An O atom (neighbours In at 2.17 Å (which has 6 O), In at 2.18 Å (5 O), In at 2.19 Å (5 O), In at 2.24 Å (6 O)) in In-Ga-Zn oxide (amorphous, 2:1:1 metal atomic ratio) (pristine structure from quench run 3) was studied in LAK ΔSCF on r²SCAN geometries (remark: not checked against measurements; a learned potential made the glass), where its O 1s binding energy relative to the average for oxygen in the defect-free film equals -0.40 eV. An O atom (bonded to H and C, and to Hf of the surface; donating an H bond to O) of intact adsorbed MeOH on fluorinated monoclinic HfO₂(001) surface with 7.6 bridging F atoms per nm² (areal coverage of 0.95 per square nanometer) was studied in r²SCAN ΔSCF on r²SCAN+rVV10 geometries (remark: not checked against measurements; one of several forms of this termination; the surface is metastable, as it has a lower form), where its O 1s core-level shift (CLS) with respect to O bonded to H and C in gas-phase MeOH equals 0.29 eV, its initial-state part of the O 1s shift (relative to O bonded to H and C in gaseous MeOH) equals 2.26 eV and its final-state (screening) part of the O 1s shift (relative to O bonded to H and C in gaseous MeOH) equals -1.97 eV. An O atom (neighbours Ga at 1.90 Å (which has 4 O), Zn at 1.97 Å (3 O), Zn at 2.05 Å (4 O), Zn at 2.13 Å (4 O); 3.48 Å from the defect) at interstitial H (charge -1; as H on metal; nearest metals Zn at 1.7 Å, Zn at 1.9 Å, Zn at 2.3 Å, Zn at 2.8 Å and Zn at 3.0 Å) in amorphous Ga-Zn oxide (Ga:Zn = 1:1) was studied in r²SCAN ΔSCF (remark: not checked against measurements; a learned potential made the glass; usually not the lowest form at this charge; includes a lasting rearrangement of the glass; without the cell's charged background, about 0.2 eV higher per unit of positive charge), where its O 1s binding energy relative to the average for oxygen in the defect-free film equals 0.26 eV. An O atom (neighbours Zn at 1.94 Å (which has 4 O), Ga at 2.06 Å (5 O), Zn at 2.12 Å (5 O), In at 2.30 Å (5 O); 3.25 Å from the defect) at an O vacancy (charge 0; the missing O was bonded to 3 In and 1 Zn; nearest metals In at 1.8 Å, Zn at 1.8 Å, In at 2.5 Å, In at 3.1 Å and Zn at 3.6 Å) in In-Ga-Zn oxide (amorphous, 4:2:3 metal atomic ratio) was studied in r²SCAN ΔSCF (remark: not checked against measurements; a learned potential made the glass), where its O 1s binding energy relative to the average for oxygen in the defect-free film equals -0.29 eV. Within LAK ΔSCF on r²SCAN geometries, an O atom (of a hydroxyl; neighbours Ga at 1.95 Å (which has 4 O), Zn at 2.19 Å (4 O), In at 2.39 Å (6 O); H at 0.972 Å; 0.97 Å from the defect) at interstitial H (charge -1; as a hydroxyl; nearest metals In at 2.5 Å, Ga at 2.5 Å, Ga at 2.6 Å, Zn at 2.6 Å and In at 3.1 Å) in amorphous InGaZnO4 of low density (5.53 g/cm³) (remark: a learned potential made the glass; metals trap two of the electrons, and in HSE06 such forms are almost never as stable as charge +1; includes a lasting rearrangement of the glass; without the cell's charged background, about 0.2 eV higher per unit of positive charge) is found to have an O 1s binding energy relative to the average for oxygen in the defect-free film of 1.94 eV. Within HSE06 ΔSCF on r²SCAN geometries, an O atom (of a hydroxyl; neighbours In at 2.11 Å (which has 6 O), In at 2.14 Å (6 O); H at 0.983 Å; 0.98 Å from the defect) at interstitial H (charge -1; as a hydroxyl; nearest metals In at 2.6 Å, Ga at 2.7 Å, In at 2.7 Å, In at 3.1 Å and Zn at 3.2 Å) in In-Ga-Zn oxide (amorphous, 10:1:1 metal atomic ratio) (remark: a learned potential made the glass; metals trap two of the electrons, and in HSE06 such forms are almost never as stable as charge +1; includes a lasting rearrangement of the glass; without the cell's charged background, about 0.2 eV higher per unit of positive charge) is found to have an O 1s binding energy relative to the average for oxygen in the defect-free film of 1.90 eV. An Al atom occupying a Si lattice site next to a C atom occupying an O lattice site in alpha-quartz SiO₂ in No. 154 (charge +1, atom: O with 1 C at 1.29 Å and 1 Si at 1.74 Å, 1.3 Å from the defect) was studied in r²SCAN ΔSCF (remark: such values missed their lab check), where its O 1s XPS chemical shift relative to the defect-free host equals 2.71 eV, its O 1s initial-state CLS vs. defect-free bulk equals 3.38 eV and its final-state term of the O 1s CLS (referenced to the defect-free bulk) equals -0.67 eV. A Li atom occupying a Zn lattice site next to a Mg atom occupying a Zn lattice site in wurtzite ZnO in No. 186 (charge -1, atom: O with 1 Mg at 1.92 Å, 2 Zn at 1.92 Å and 1 Li at 1.98 Å, 1.9 Å from the defect) was studied in r²SCAN ΔSCF (remark: such values missed their lab check), where its O 1s XPS chemical shift relative to the defect-free host equals -1.12 eV, its O 1s initial-state CLS vs. defect-free bulk equals -1.44 eV and its final-state term of the O 1s CLS (referenced to the defect-free bulk) equals 0.32 eV. A C atom occupying an O lattice site next to a N atom occupying an O lattice site in β-Ga₂O₃ in No. 12 (charge +3, on the O site with 3 Ga at 1.84 to 1.94 Å, atom: O with 1 C at 1.38 Å and 2 Ga at 2.05 Å, 1.4 Å from the defect) was studied in HSE06 ΔSCF on r²SCAN geometries (remark: such values missed their lab check), where its O 1s core-level shift relative to the same site in the perfect crystal equals 2.95 eV and its ΔE_B(O 1s) relative to the perfect-crystal O site average equals 2.72 eV. An O atom (neighbours Zn at 1.94 Å (which has 4 O), In at 2.09 Å (6 O), In at 2.11 Å (5 O); 2.63 Å from the defect) at interstitial H (charge -1; as H on metal; nearest metals In at 1.8 Å, In at 2.1 Å, Zn at 2.2 Å, Zn at 2.8 Å and Ga at 3.0 Å) in In-Ga-Zn oxide (amorphous, 4:1:1 metal atomic ratio) was studied in LAK ΔSCF on r²SCAN geometries (remark: not checked against measurements; a learned potential made the glass; the structure isn't a minimum in HSE06; usually not the lowest form at this charge; without the cell's charged background, about 0.2 eV higher per unit of positive charge), where its O 1s binding energy relative to the average for oxygen in the defect-free film equals -0.77 eV. Within r²SCAN ΔSCF, a Mg atom occupying a Cu lattice site in Cu₂O in No. 224 (charge +1, atom: O with 3 Cu at 1.85 to 1.87 Å and 1 Mg at 1.94 Å, 1.6 Å from the defect) (remark: such values missed their lab check) is found to have an O 1s XPS chemical shift relative to the defect-free host of 0.17 eV, an O 1s initial-state CLS vs. defect-free bulk of 0.03 eV and a final-state term of the O 1s CLS (referenced to the defect-free bulk) of 0.14 eV. An O atom (neighbours In at 2.16 Å (which has 5 O), In at 2.16 Å (5 O), Ga at 2.17 Å (5 O), In at 2.24 Å (6 O)) in In-Ga-Zn oxide (amorphous, 3:1:2 metal atomic ratio) (pristine structure from quench run 4) was studied in r²SCAN ΔSCF (remark: not checked against measurements; a learned potential made the glass), where its O 1s binding energy relative to the average for oxygen in the defect-free film equals -0.52 eV. Within HSE06 ΔSCF on r²SCAN geometries, an O atom (neighbours Zn at 2.08 Å (which has 4 O), In at 2.11 Å (5 O), In at 2.23 Å (6 O), In at 2.25 Å (5 O)) in a-In-Zn-O (cation ratio In:Zn = 1:1) (pristine structure from quench run 2) (remark: not checked against measurements; a learned potential made the glass) is found to have an O 1s binding energy relative to the average for oxygen in the defect-free film of 0.40 eV. Within PBEsol ΔSCF on HSE06 geometries, an O atom (bonded to 3 La at 2.28 to 2.31 Å; 5.7 Å into the amorphous La2O3 from the interface) in a stack of bilayer of a-La₂O₃ on top of a-SiO₂ (remark: atoms' shifts narrowly missed their lab check; one small model of the interface) is found to have a ΔBE(O 1s) vs. the amorphous La₂O₃ interior mean of -0.32 eV, an initial-state shift ΔE_B of the O 1s level relative to its mean in the interior of the amorphous La₂O₃ of -0.40 eV and a screening contribution to the O 1s binding energy shift relative to the average in the amorphous La₂O₃ interior of 0.08 eV. An O atom (neighbours Ga at 1.82 Å (which has 5 O), Zn at 1.89 Å (4 O), Zn at 1.99 Å (3 O); 2.48 Å from the defect) at an O vacancy (charge 0; the missing O was bonded to 2 Ga and 2 Zn; nearest metals Zn at 1.6 Å, Ga at 1.6 Å, Zn at 2.2 Å, Ga at 2.3 Å and Ga at 3.2 Å) in a-Ga-Zn-O (cation ratio Ga:Zn = 5:1) was studied in r²SCAN ΔSCF (remark: not checked against measurements; a learned potential made the glass), where its O 1s binding energy relative to the average for oxygen in the defect-free film equals -1.35 eV. An O atom (neighbours In at 2.16 Å (which has 5 O), In at 2.16 Å (5 O), In at 2.23 Å (5 O), In at 2.28 Å (5 O); 2.29 Å from the defect) at an O vacancy (charge +2; the missing O was bonded to 4 In; nearest metals In at 2.2 Å, In at 2.4 Å, In at 2.4 Å, In at 2.7 Å and In at 4.0 Å) in amorphous In2O3 was studied in HSE06 ΔSCF on r²SCAN geometries (remark: not checked against measurements; a learned potential made the glass; without the cell's charged background, about 0.2 eV higher per unit of positive charge), where its O 1s binding energy relative to the average for oxygen in the defect-free film equals 0.63 eV. An O atom (bonded to H and C, and to Si of the surface; donating an H bond to O) of intact adsorbed acetylacetone (enol) on bare NiSi(010), in the setting Pnma, whose b is the shortest axis (coverage 0.89 per nm²) was studied in RPBE ΔSCF on r²SCAN+rVV10 geometries (remark: not checked against measurements; the thin slab distorts; the surface is metastable, as it has a lower form), where its core-level O 1s binding-energy shift (relative to O bonded to H and C in gaseous Hacac, after adding the adsorbate-free surface's work function) equals -0.75 eV. An O atom (bonded to 3 Hf at 2.02 to 2.15 Å; 1.6 Å from the defect's centre; 3.1 Å into the amorphous HfO2 from the electrode's outer plane) at an O vacancy (2.2 Å into the amorphous HfO2 from the electrode's outer plane) in a stack of a-HfO₂ with Ru(0001) top and bottom electrodes was studied in PBEsol ΔSCF on r²SCAN geometries (remark: atoms' shifts narrowly missed their lab check; one small model of the interface; the stack has a lower, rebuilt form; includes a wider rearrangement of the stack; the shift's zero is unsure by a few tenths of an eV), where its O 1s XPS peak shift toward higher binding energy relative to the mean line of defect-free a-HfO₂ at 3–5.5 Å from the metal equals 0.02 eV, its initial-state component of the O 1s CLS vs. the mean line in defect-free a-HfO₂ at 3–5.5 Å from the metal equals 0.28 eV and its final-state term of ΔE_B(O 1s) relative to the mean E_B at 3–5.5 Å from the metal in defect-free amorphous HfO₂ equals -0.26 eV. An O atom (bonded to 3 Hf at 2.08 to 2.12 Å; 3.1 Å from the defect's centre; 4.3 Å into the monoclinic HfO2(010) from the electrode's outer plane) at N on O's site (4.3 Å into the monoclinic HfO2(010) from the electrode's outer plane) in a stack of metal-insulator-metal stack of monoclinic (010) HfO₂ with (001) TiN electrodes was studied in PBEsol ΔSCF on r²SCAN geometries (remark: atoms' shifts narrowly missed their lab check; one small model of the interface; the stack has a lower, rebuilt form; includes a wider rearrangement of the stack), where its change in the same atom's O 1s binding energy on introducing the defect equals 0.61 eV, its O 1s core-level shift in the initial-state approximation, with respect to the same atom in the absence of the defect equals 0.55 eV and its final-state component of the O 1s CLS vs. the same atom in the defect-free cell equals 0.06 eV. The O atom (of those within 4 Å) whose 1s level changes most at an O vacancy (charge +2) in In-Ga-Zn oxide (amorphous, 1:3:6 metal atomic ratio) was studied in HSE06 ΔSCF on r²SCAN geometries (remark: not checked against measurements; a learned potential made the glass; without the cell's charged background, about 0.2 eV higher per unit of positive charge; some sites aren't minima in HSE06; some sites include a lasting rearrangement of the glass), where its O 1s core-level shift (CLS) averaged over 17 sites and referenced to the mean O binding energy in the defect-free film equals 0.17 eV, its E_b(O 1s, lowest of 17 sites) − E_b(O 1s, defect-free film mean) equals -0.92 eV, its O 1s core-level binding energy shift relative to the O average in the defect-free film (maximum over 17 sites) equals 0.90 eV, its ΔE_B(O 1s) averaged over the 3 sites with a first coordination shell of 2 Ga and 1 Zn, measured from the mean O value in the film without defects equals 0.25 eV, its mean O 1s core-level binding-energy shift over the 3 sites bonded to 1 In, 1 Ga and 1 Zn (relative to the O mean in the defect-free film) equals 0.08 eV and its mean O 1s core-level binding-energy shift over the 4 sites bonded to 1 In, 1 Ga and 2 Zn (relative to the O mean in the defect-free film) equals 0.42 eV. An O atom (bonded to 4 Al at 1.85 to 1.98 Å; 4.0 Å from the defect's centre; 1.1 Å into the amorphous Al2O3 from the interface) at an O vacancy (charge +2; 5.1 Å into the amorphous Al2O3 from the interface) in a stack of bilayer of a-Al₂O₃ on top of a-InGaZnO₄ was studied in PBEsol ΔSCF on HSE06 geometries (remark: atoms' shifts narrowly missed their lab check; one small model of the interface; includes a wider rearrangement of the stack; not converged with the cell's size), where its change in the same atom's O 1s binding energy on introducing the defect equals 1.50 eV and its O 1s core-level shift in the initial-state approximation, with respect to the same atom in the absence of the defect equals 1.43 eV. Within PBEsol ΔSCF on HSE06 geometries, an O atom (bonded to 2 Si at 1.56 to 1.75 Å with an angle of 136°; 2.3 Å from the defect's centre; 3.1 Å into the amorphous SiO2 from the interface) at interstitial H (charge -1; 4.5 Å into the amorphous SiO2 from the interface) in a stack of SiO₂/Si(001) (model 3) (remark: atoms' shifts narrowly missed their lab check; one small model of the interface) is found to have a ΔBE(O 1s) vs. the interior mean of defect-free amorphous SiO₂ of -2.55 eV, an initial-state contribution to the O 1s core-level shift relative to the mean line position inside defect-free amorphous SiO₂ of -2.21 eV and a final-state shift ΔE_FS(O 1s) vs. the mean line inside a-SiO₂ without the defect of -0.34 eV. Within LAK ΔSCF on r²SCAN geometries, an O atom (of a hydroxyl; neighbours Ga at 1.88 Å (which has 4 O), Ga at 1.96 Å (4 O); H at 0.991 Å; 0.99 Å from the defect) at interstitial H (charge +1; as a hydroxyl; nearest metals Ga at 2.4 Å, Ga at 2.4 Å, In at 2.9 Å, In at 3.1 Å and Ga at 3.1 Å) in In-Ga-Zn oxide (amorphous, 2:2:1 metal atomic ratio) (remark: a learned potential made the glass; without the cell's charged background, about 0.2 eV higher per unit of positive charge) is found to have an O 1s binding energy relative to the average for oxygen in the defect-free film of 1.81 eV. An O atom (bonded to 1 Ti at 1.78 Å and 1 Zr at 2.04 Å with an angle of 149°; 2.0 Å from the defect's centre; 2.0 Å into the monoclinic ZrO2(010) from the electrode's outer plane) at a Ti vacancy (in the electrode's outer plane) in a stack of TiN(001)/m-ZrO₂(010)/TiN(001) stack with 5.5 extra O atoms per nm² was studied in r²SCAN ΔSCF (remark: atoms' shifts narrowly missed their lab check; one small model of the interface; includes a wider rearrangement of the stack; atoms move off their sites; the shift's zero is unsure by a few tenths of an eV), where its oxygen 1s core-electron binding energy relative to its average between 3 and 5.5 Å from the metal in defect-free monoclinic ZrO₂(010) equals -0.32 eV. An O atom (bonded to H and C, and to Al of the surface) of intact adsorbed acetic acid on bare Al(111) (coverage 0.91 per nm²) was studied in RPBE ΔSCF on r²SCAN+rVV10 geometries (remark: not checked against measurements), where its ΔBE(O 1s) vs. O bonded to H and C in AcOH(g), bare-surface work function added equals -3.01 eV. Within r²SCAN ΔSCF, an O atom (neighbours Ga at 1.87 Å (which has 5 O), Ga at 1.88 Å (4 O), Ga at 1.96 Å (4 O); 2.87 Å from the defect) at an O vacancy (charge +2; the missing O was bonded to 2 In and 2 Ga; nearest metals Ga at 2.0 Å, In at 2.4 Å, In at 3.0 Å, Ga at 3.1 Å and In at 3.3 Å) in a-In-Ga-O (cation ratio In:Ga = 1:5) (remark: not checked against measurements; a learned potential made the glass; includes a lasting rearrangement of the glass; without the cell's charged background, about 0.2 eV higher per unit of positive charge) is found to have an O 1s binding energy relative to the average for oxygen in the defect-free film of 0.29 eV. Within PBEsol ΔSCF on HSE06 geometries, an O atom (bonded to 2 Si at 1.62 to 1.63 Å with an angle of 150°; 4.6 Å into the amorphous SiO2 from the interface at the Si face (0001) of 4H-SiC) in a stack of nitrided SiO₂ film on the polar 4H-SiC surfaces (remark: atoms' shifts narrowly missed their lab check; one small model of the interface) is found to have a ΔBE(O 1s) vs. the amorphous SiO₂ interior mean of 0.16 eV, an initial-state shift ΔE_B of the O 1s level relative to its mean in the interior of the amorphous SiO₂ of 0.23 eV and a screening contribution to the O 1s binding energy shift relative to the average in the amorphous SiO₂ interior of -0.07 eV. Within PBEsol ΔSCF on r²SCAN geometries, As on Ge's site next to interstitial H in rutile GeO2 in P42/mnm (charge 0, atom: O with 2 Ge at 1.82 to 1.84 Å and 1 As at 2.10 Å, 2.1 Å from the defect) (remark: such values missed their lab check) is found to have an O 1s XPS chemical shift relative to the defect-free host of -0.71 eV. An O atom (bonded to 1 Si at 1.65 Å and 2 Hf at 2.12 to 2.35 Å; bonded to the added Si; 4.4 Å into the amorphous HfO2 from the electrode's outer plane) at Si on Hf's site (3.4 Å into the amorphous HfO2 from the electrode's outer plane) in a stack of amorphous HfO2 and amorphous SiO2 between TiN(001) electrodes with 1.7 more O per nm² was studied in LAK ΔSCF on r²SCAN geometries (remark: atoms' shifts narrowly missed their lab check; one small model of the interface; includes a wider rearrangement of the stack; the shift's zero is unsure by a few tenths of an eV), where its O 1s XPS peak shift toward higher binding energy relative to the mean line of defect-free a-HfO₂ at 3–5.5 Å from the metal equals 0.58 eV. Within PBEsol ΔSCF on r²SCAN+rVV10 geometries, an O atom (bonded to H and C, and to Ti of the surface) of intact adsorbed tBuCOOH on bare TiN(100) (coverage 0.86 per nm²) (remark: not checked against measurements; at best metastable, as a reacted form is lower) is found to have a core-level O 1s binding-energy shift (relative to O bonded to H and C in gaseous tBuCOOH, after adding the adsorbate-free surface's work function) of -3.81 eV. An O atom (bonded to 1 H at 0.96 Å, 1 Si at 1.71 Å and 1 Hf at 2.24 Å; bonded to the added H; 1.8 Å into the amorphous SiO2 from the interface) at interstitial H (charge +1; 2.3 Å into the amorphous SiO2 from the interface) in a stack of bilayer of a-HfO₂ on top of a-SiO₂ was studied in r²SCAN ΔSCF on HSE06 geometries (remark: atoms' shifts narrowly missed their lab check; one small model of the interface; includes a wider rearrangement of the stack; atoms move off their sites; includes this model's interface dipole), where its ΔBE(O 1s) vs. the interior mean of defect-free amorphous HfO₂ equals 3.60 eV. Within r²SCAN ΔSCF on HSE06 geometries, an O atom (bonded to 1 H at 0.96 Å and 3 Zr at 2.21 to 2.40 Å; bonded to the added H; 0.5 Å into the amorphous ZrO2 from the interface) at interstitial H (charge +1; at the interface) in a stack of bilayer of a-ZrO₂ on top of a-Al₂O₃ (remark: atoms' shifts narrowly missed their lab check; one small model of the interface) is found to have a ΔBE(O 1s) vs. the interior mean of defect-free amorphous ZrO₂ of 2.61 eV.